Computed values

With harmonic transition-state theory on RPBE//rev-vdW-DF2, we obtain for the reaction Ir(CH2CHCH2)3* + O* → Ir(CH2CHCH2)2* + CH2CH(CH2)O* on Ir(211) precovered with 7.7 O per nm² (1.82 nm² cell) (remark: the barrier may be too low, as DFT didn't follow the whole path; DFT didn't follow the whole path; may be too fast, as any rise to the separated fragments isn't counted) a base-10 logarithm of the per-site forward rate constant in s⁻¹ at 200 °C and unit coverages of -32.0, a base-10 logarithm of the per-site forward rate constant in s⁻¹ at 300 °C and unit coverages of -24.1 and a base-10 logarithm of the per-site forward rate constant in s⁻¹ at 400 °C and unit coverages of -18.5.
Calculations on Rh(CH2CHCH2)3* + H* → Rh(CH2CHCH2)2* + CH3CHCH2* on Rh(111) with harmonic transition-state theory on r²SCAN+rVV10//rev-vdW-DF2 (remark: the same calculation in rev-vdW-DF2 missed its lab check on barriers; the barrier may be far too high, as the path may not begin at the reactant's lowest pose; only an estimate, as no saddle converged; the slab's lower magnetic state isn't used) yield a base-10 logarithm of the per-site forward rate constant in s⁻¹ at 200 °C and unit coverages of 2.1, a base-10 logarithm of the per-site forward rate constant in s⁻¹ at 300 °C and unit coverages of 4.1, a base-10 logarithm of the per-site forward rate constant in s⁻¹ at 400 °C and unit coverages of 5.5 and a log10 of the backward rate constant in site⁻¹ s⁻¹ at 300 °C and unit coverages of -10.4.